| Formula | Symmetry | Method | Result |
|---|---|---|---|
| RbRuHF₆ | No. 1 | HSE06 | calculated bandgap 2.7 eV |
| Bi₂LaO₄F | No. 123 | r²SCAN shifted to the HSE06 gap | n(0) 2.17; optical dielectric constant 4.72; index of refraction n for 589 nm light 2.28; Δn (long-wavelength limit) 0.012; Δn at 589 nm 0.034; optical absorption edge at 1 μm⁻¹ (direct transitions only) 2.54 eV |
| Au₄AgV | No. 47 | r2SCAN | ρ × λ (worst axis) 18.9 ×10⁻¹⁶ Ω m² |
| Co₂La₆C | No. 12 | r²SCAN+rVV10 | plasma frequency 2.27 eV; rms electron group velocity at E_F 2.96 ×10⁵ m/s; ρλ 30.3 ×10⁻¹⁶ Ω m²; lowest plasma frequency ω_p 1.94 eV; Drude plasma energy (maximum over directions) 2.47 eV; figure of merit ρλ along the optimal transport axis 26.0 ×10⁻¹⁶ Ω m² |
| Ni3Rh2Pt4 | C2/m | r2SCAN | shear modulus 98.1 GPa; Young's modulus 258 GPa; Poisson coefficient 0.32; mass density 15.7 g cm⁻³; B 237 GPa; universal anisotropy factor A_U 0.56 |
| Ba2HoOsO6 | Fm-3m | r2SCAN | absolute local spin moment on Os with SOC included and 4f moments omitted 1.30 μ_B |
| B-type AlP₃O₉ | No. 14 | r2SCAN | m_e* (DOS) 0.57 m0; effective conduction band density of states (300 K) 1.1e+19 cm⁻³; energy of the next conduction band above the lowest one 0.49 eV; hole effective mass 10 m0; m_dh* 10 m0; N_V (300 K) 8.3e+20 cm⁻³ |
| TlHI₂ | No. 14 | r²SCAN+rVV10 | n(Tl 6s) per atom summed over filled states 2.0; occupied Tl 6s band center relative to the valence band maximum -3.99 eV; n(Tl 6p) per atom summed over filled states 0.9; n(H 1s) per atom summed over filled states 0.7; occupied H 1s band center relative to the valence band maximum -5.00 eV; n(I 5p) per atom summed over filled states 5.2 |